Calculated properties

r2SCAN shifted to the HSE06 gap predicts that Sr2Zn3F10 [C2/m, #12] has a photon energy at which the direct absorption coefficient reaches 1 μm⁻¹ of 7.94 eV, a computed energy difference ΔE (absorption onset minus band gap) of 1.14 eV, a photon energy at which the direct absorption coefficient reaches 10 μm⁻¹ of 8.68 eV, a linear absorption coefficient (direct transitions, 589 nm) of 0.00 per μm and a limiting efficiency of a 0.5-micrometre-thick solar cell based on the direct absorption spectrum of 0.0 %.

r2SCAN+U shifted to the HSE06 gap predicts that Zn2Mn2Nb2O9 [P-3c1] has a photon energy at which the direct absorption coefficient reaches 1 μm⁻¹ of 3.87 eV, a computed energy difference ΔE (absorption onset minus band gap) of 0.71 eV, a photon energy at which the direct absorption coefficient reaches 10 μm⁻¹ of 4.03 eV, a linear absorption coefficient (direct transitions, 589 nm) of 0.00 per μm and a limiting efficiency of a 0.5-micrometre-thick solar cell based on the direct absorption spectrum of 0.3 %.

r2SCAN shifted to the HSE06 gap + SOC predicts that PbBeGeO4 [Cm, #8] has a photon energy at which the direct absorption coefficient reaches 1 μm⁻¹ of 4.81 eV, a computed energy difference ΔE (absorption onset minus band gap) of 0.04 eV, a photon energy at which the direct absorption coefficient reaches 10 μm⁻¹ of 4.92 eV, a linear absorption coefficient (direct transitions, 589 nm) of 0.00 per μm and a limiting efficiency of a 0.5-micrometre-thick solar cell based on the direct absorption spectrum of 0.0 %.

r2SCAN shifted to the HSE06 gap predicts that Na2ZnCl2F2 [C2/m, #12] has a photon energy at which the direct absorption coefficient reaches 1 μm⁻¹ of 6.54 eV, a computed energy difference ΔE (absorption onset minus band gap) of 0.60 eV, a photon energy at which the direct absorption coefficient reaches 10 μm⁻¹ of 6.93 eV, a linear absorption coefficient (direct transitions, 589 nm) of 0.00 per μm and a limiting efficiency of a 0.5-micrometre-thick solar cell based on the direct absorption spectrum of 0.0 %.

r2SCAN+rVV10 shifted to the HSE06 gap predicts that K3AgMgCl6 [R-3m, #166] has a photon energy at which the direct absorption coefficient reaches 1 μm⁻¹ of 6.09 eV, a computed energy difference ΔE (absorption onset minus band gap) of 1.22 eV, a photon energy at which the direct absorption coefficient reaches 10 μm⁻¹ of 6.69 eV, a linear absorption coefficient (direct transitions, 589 nm) of 0.00 per μm and a limiting efficiency of a 0.5-micrometre-thick solar cell based on the direct absorption spectrum of 0.0 %.

r2SCAN+U shifted to the HSE06 gap gives Cs2AgFe3F12 [P-1, #2] a photon energy at which the direct absorption coefficient reaches 1 μm⁻¹ of 3.22 eV, a computed energy difference ΔE (absorption onset minus band gap) of 0.20 eV, a photon energy at which the direct absorption coefficient reaches 10 μm⁻¹ of 3.36 eV, a linear absorption coefficient (direct transitions, 589 nm) of 0.00 per μm and a limiting efficiency of a 0.5-micrometre-thick solar cell based on the direct absorption spectrum of 2.3 %.

r2SCAN shifted to the HSE06 gap gives AcZrRuO6 [P312, #149] a photon energy at which the direct absorption coefficient reaches 1 μm⁻¹ of 3.01 eV, a computed energy difference ΔE (absorption onset minus band gap) of 0.11 eV, a photon energy at which the direct absorption coefficient reaches 10 μm⁻¹ of 3.17 eV, a linear absorption coefficient (direct transitions, 589 nm) of 0.00 per μm and a limiting efficiency of a 0.5-micrometre-thick solar cell based on the direct absorption spectrum of 3.9 %.

r2SCAN+rVV10 shifted to the HSE06 gap gives Rb2CePmS4 [P2/m, #10] (remark: 4f levels left out) a photon energy at which the direct absorption coefficient reaches 1 μm⁻¹ of 3.02 eV, a computed energy difference ΔE (absorption onset minus band gap) of 0.16 eV, a photon energy at which the direct absorption coefficient reaches 10 μm⁻¹ of 5.34 eV, a linear absorption coefficient (direct transitions, 589 nm) of 0.00 per μm and a limiting efficiency of a 0.5-micrometre-thick solar cell based on the direct absorption spectrum of 3.7 %.

r2SCAN+rVV10 shifted to the HSE06 gap predicts that C4H3KN2O2S [P2/c, #13] has a photon energy at which the direct absorption coefficient reaches 1 μm⁻¹ of 4.13 eV, a computed energy difference ΔE (absorption onset minus band gap) of 0.00 eV, a photon energy at which the direct absorption coefficient reaches 10 μm⁻¹ of 4.20 eV, a linear absorption coefficient (direct transitions, 589 nm) of 0.00 per μm and a limiting efficiency of a 0.5-micrometre-thick solar cell based on the direct absorption spectrum of 0.0 %.

r2SCAN+rVV10 shifted to the HSE06 gap gives Cs2Y2US6 [C2/m, #12] a photon energy at which the direct absorption coefficient reaches 1 μm⁻¹ of 2.90 eV, a computed energy difference ΔE (absorption onset minus band gap) of 0.06 eV, a photon energy at which the direct absorption coefficient reaches 10 μm⁻¹ of 4.60 eV, a linear absorption coefficient (direct transitions, 589 nm) of 0.00 per μm and a limiting efficiency of a 0.5-micrometre-thick solar cell based on the direct absorption spectrum of 3.0 %.

r2SCAN shifted to the HSE06 gap gives RbZr2(AsO4)3 [R-3c] a photon energy at which the direct absorption coefficient reaches 1 μm⁻¹ of 6.62 eV, a computed energy difference ΔE (absorption onset minus band gap) of 0.15 eV, a photon energy at which the direct absorption coefficient reaches 10 μm⁻¹ of 6.76 eV, a linear absorption coefficient (direct transitions, 589 nm) of 0.00 per μm and a limiting efficiency of a 0.5-micrometre-thick solar cell based on the direct absorption spectrum of 0.0 %.

r2SCAN+U shifted to the HSE06 gap predicts that double perovskite Sm2CoMnO6 (remark: 4f levels left out) has a photon energy at which the direct absorption coefficient reaches 1 μm⁻¹ of 3.02 eV, a computed energy difference ΔE (absorption onset minus band gap) of 0.44 eV, a photon energy at which the direct absorption coefficient reaches 10 μm⁻¹ of 3.06 eV, a linear absorption coefficient (direct transitions, 589 nm) of 0.00 per μm and a limiting efficiency of a 0.5-micrometre-thick solar cell based on the direct absorption spectrum of 3.6 %.

r2SCAN shifted to the HSE06 gap predicts that Rb2Pd(NO2)2Cl2 [Cmce, #64] has a photon energy at which the direct absorption coefficient reaches 1 μm⁻¹ of 3.29 eV, a computed energy difference ΔE (absorption onset minus band gap) of 0.08 eV, a photon energy at which the direct absorption coefficient reaches 10 μm⁻¹ of 3.33 eV, a linear absorption coefficient (direct transitions, 589 nm) of 0.00 per μm and a limiting efficiency of a 0.5-micrometre-thick solar cell based on the direct absorption spectrum of 2.2 %.

r2SCAN+rVV10 shifted to the HSE06 gap predicts that CsHBrCl [Ima2] has a photon energy at which the direct absorption coefficient reaches 1 μm⁻¹ of 6.02 eV, a computed energy difference ΔE (absorption onset minus band gap) of 0.16 eV, a photon energy at which the direct absorption coefficient reaches 10 μm⁻¹ of 6.77 eV, a linear absorption coefficient (direct transitions, 589 nm) of 0.00 per μm and a limiting efficiency of a 0.5-micrometre-thick solar cell based on the direct absorption spectrum of 0.0 %.

r2SCAN+rVV10 shifted to the HSE06 gap gives C5H5NO3S [P21/c, #14] a photon energy at which the direct absorption coefficient reaches 1 μm⁻¹ of 4.47 eV, a computed energy difference ΔE (absorption onset minus band gap) of 0.21 eV, a photon energy at which the direct absorption coefficient reaches 10 μm⁻¹ of 5.09 eV, a linear absorption coefficient (direct transitions, 589 nm) of 0.00 per μm and a limiting efficiency of a 0.5-micrometre-thick solar cell based on the direct absorption spectrum of 0.0 %.

r2SCAN shifted to the HSE06 gap predicts that SrCoOSe [P63mc, #186] has a photon energy at which the direct absorption coefficient reaches 1 μm⁻¹ of 3.22 eV, a computed energy difference ΔE (absorption onset minus band gap) of 0.02 eV, a photon energy at which the direct absorption coefficient reaches 10 μm⁻¹ of 3.47 eV, a linear absorption coefficient (direct transitions, 589 nm) of 0.00 per μm and a limiting efficiency of a 0.5-micrometre-thick solar cell based on the direct absorption spectrum of 2.7 %.